Simulation summary

Calculations on Y6Rh2Sn (Immm) (no spin) with DFT (r2SCAN) yield a calculated band gap Eg of 0.0 eV. With hybrid DFT (HSE06), we obtain for Cs2PdI6 (I4/mmm) a calculated band gap Eg of 1.0 eV. Calculations on Li2Ba3C6S4 (R-3m) with hybrid DFT (HSE06) yield a calculated band gap Eg of 0.3 eV. With DD-r²SCANH, we obtain for Ca2Si (Fm-3m) a calculated band gap Eg of 1.2 eV. Experiment gives Ca2Si (Pnma) a band gap of 0.9 eV (298 K). Calculations on Al3CrO6 (R-3) with DFT-PBE yield a calculated band gap Eg of 2.5 eV. With hybrid DFT (HSE06), we obtain for Rb3AcV2O8 (P-3m1) a calculated band gap Eg of 5.2 eV. Calculations on KMgAs (P4/nmm) with r²SCAN+rVV10 yield a calculated band gap Eg of 1.8 eV. Calculations on TlCdO2Cl (C2/m) with hybrid DFT (HSE06) yield a calculated band gap Eg of 1.8 eV. Calculations on LuScCl3 (C2/m) with HSEsol yield a calculated band gap Eg of 1.3 eV. Calculations on BaB2O3F2 (P21) with hybrid DFT (HSE06) yield a calculated band gap Eg of 8.8 eV. With hybrid DFT (HSE06), we obtain for RbY2SbSe5 (Pm) a calculated band gap Eg of 1.9 eV. With hybrid DFT (HSE06), we obtain for BaLaBr5 (P21/m) a calculated band gap Eg of 4.2 eV.